[scalar-relativistic Hartree-Fock] pair of neutral W and Tl atoms in vacuum, spin-polarized (unrestricted), lowest state found (remark: unlike r2SCAN's): Nα − Nβ at R = 2.2 Å = 7, Nα − Nβ at R = 2.4 Å = 7, Nα − Nβ at R = 2.6 Å = 7
[scalar-relativistic r2SCAN] an isolated pair of neutral Sr and Y atoms, lowest electronic state found, spin-unrestricted: Nα − Nβ at R = 0.3 Å = 3, Nα − Nβ at R = 0.35 Å = 1, Nα − Nβ at R = 0.4 Å = 1, Nα − Nβ at R = 0.45 Å = 1, Nα − Nβ at R = 0.5 Å = 3, Nα − Nβ at R = 0.6 Å = 3
[scalar-relativistic LDA] pair of neutral C and Ag atoms in vacuum, spin-polarized (unrestricted), lowest state found (remark: unlike r2SCAN's): Nα − Nβ at R = 1 Å = 1, Nα − Nβ at R = 1.1 Å = 1, Nα − Nβ at R = 1.2 Å = 1, Nα − Nβ at R = 1.3 Å = 1, Nα − Nβ at R = 1.4 Å = 1, Nα − Nβ at R = 1.5 Å = 1
[scalar-relativistic Hartree-Fock] pair of neutral Ne and Lu atoms in vacuum, spin-polarized (unrestricted), lowest state found (remark: unlike r2SCAN's): Nα − Nβ at R = 0.7 Å = 3, Nα − Nβ at R = 0.8 Å = 3, Nα − Nβ at R = 0.9 Å = 3
[scalar-relativistic r2SCAN] pair of neutral Mg and Cu atoms in vacuum, spin-polarized (unrestricted), lowest state found (remark: spin-contaminated, so the true ground state's may differ): Nα − Nβ at R = 0.9 Å = 1, Nα − Nβ at R = 1 Å = 1
[scalar-relativistic MP2] pair of neutral Fe and Zr atoms in vacuum, spin-polarized (unrestricted), lowest state found (remark: unlike r2SCAN's): Nα − Nβ at R = 1.4 Å = 2
[scalar-relativistic r2SCAN] pair of neutral Sb and Ir atoms in vacuum, spin-polarized (unrestricted), lowest state found: Nα − Nβ at R = 0.4 Å = 0.00, Nα − Nβ at R = 0.45 Å = 0.00, Nα − Nβ at R = 0.5 Å = 2, Nα − Nβ at R = 0.7 Å = 2, Nα − Nβ at R = 0.8 Å = 2, Nα − Nβ at R = 0.9 Å = 2
[scalar-relativistic r2SCAN] an isolated pair of neutral Se and Hf atoms, lowest electronic state found, spin-unrestricted (remark: spin-contaminated, so the true ground state's may differ): Nα − Nβ at R = 1.2 Å = 2, Nα − Nβ at R = 1.5 Å = 0.00, Nα − Nβ at R = 1.6 Å = 0.00, Nα − Nβ at R = 1.8 Å = 0.00, Nα − Nβ at R = 2 Å = 0.00, Nα − Nβ at R = 2.2 Å = 0.00
[scalar-relativistic r2SCAN] pair of neutral As and Lu atoms in vacuum, spin-polarized (unrestricted), lowest state found: Nα − Nβ at R = 0.35 Å = 2, Nα − Nβ at R = 0.4 Å = 0.00, Nα − Nβ at R = 0.45 Å = 0.00, Nα − Nβ at R = 0.5 Å = 0.00, Nα − Nβ at R = 0.6 Å = 2, Nα − Nβ at R = 0.7 Å = 2
[scalar-relativistic r2SCAN] pair of neutral Li and Na atoms in vacuum, spin-polarized (unrestricted), lowest state found: Nα − Nβ at R = 0.05 Å = 2, Nα − Nβ at R = 0.07 Å = 2, Nα − Nβ at R = 0.1 Å = 0.00, Nα − Nβ at R = 0.125 Å = 0.00, Nα − Nβ at R = 0.15 Å = 0.00, Nα − Nβ at R = 0.2 Å = 2
[scalar-relativistic MP2] an isolated pair of neutral Ti and Zn atoms, lowest electronic state found, spin-unrestricted (remark: unlike r2SCAN's): Nα − Nβ at R = 1.4 Å = 0.00, Nα − Nβ at R = 1.5 Å = 0.00
[scalar-relativistic r2SCAN] pair of neutral Cr and Au atoms in vacuum, spin-polarized (unrestricted), lowest state found: Nα − Nβ at R = 1.3 Å = 3, Nα − Nβ at R = 1.4 Å = 5, Nα − Nβ at R = 1.5 Å = 5, Nα − Nβ at R = 1.6 Å = 5, Nα − Nβ at R = 1.8 Å = 5, Nα − Nβ at R = 2 Å = 5